(101) ordered PbS₀.₅Se₀.₅ surface (I4₁/amd), 10.7 Å film; optB86b-vdW (remark: doubtful: it includes the strain energy of another functional's geometry); γ_surf 0.5 J/m^2
TiRhPdGa (I-4m2); HSE12s (remark: doubtful: the average over energy may be far from the value at the Fermi level itself, and can even change the other way); DOS near E_F (about ±0.4 eV) 0.215 states/eV per atom